First-principles data

CeCu2Zn3 [P6/mmm]
functional: r2SCAN
occupation n_5d per Ce atom: 3.0
mean energy of the filled cerium 5d states measured from the Fermi level: -2.10 eV
occupation n_4f per Ce atom: 1.1
mean energy of the filled cerium 4f states measured from the Fermi level: -0.35 eV
occupation n_3d per Cu atom: 9.7
mean energy of the filled copper 3d states measured from the Fermi level: -3.23 eV

C24H40CoN2Si2 [P-1]
functional: r2SCAN+rVV10 shifted to the HSE06 gap
RI at 589 nm (vibration direction 18° from a): 1.67
refractive index (589 nm, 28° from c): 1.75
refractive index n at 58° from [010] (λ = 589 nm): 1.76